{"compound": "Y-Co-Ga compound YCoGa", "space_group": "Pnma", "method": "r²SCAN", "incompressibility [GPa]": 80}
{"compound": "Y-Mg-Au compound Y3MgAu2", "space_group": "P4/mmm", "method": "r²SCAN", "remark": "metallic, and in good metals electrons carry most of the heat", "ratio of bulk to shear moduli (K/G)": 2.38, "longitudinal elastic wave velocity (vl) [km s⁻¹]": 3.59, "speed of sound (transverse waves) [km s⁻¹]": 1.86, "average speed of sound [km s⁻¹]": 2.08, "characteristic Debye temperature Θ [K]": 213, "κ_min [W/(m K)]": 0.48}